First-principles data

Calculations on Y23Fe8SbO48 (P1) with r2SCAN+U (remark: the magnetic order is undecided) yield a net magnetic moment of 0.5 μB/atom.
Calculations on HoErWB6 (P6mm) with r2SCAN+rVV10 (remark: 4f moments left out) yield a net magnetic moment of 0.0 μB/atom.